First-principles data

SbSe (P-3m1) by r²SCAN+rVV10 -> real dielectric function ε1(633 nm) 23, imaginary part of the dielectric function at 633 nm 30
Ga5Zn7 (C2/m) by r2SCAN meta-GGA -> real dielectric function ε1(633 nm) -40, imaginary part of the dielectric function at 633 nm 33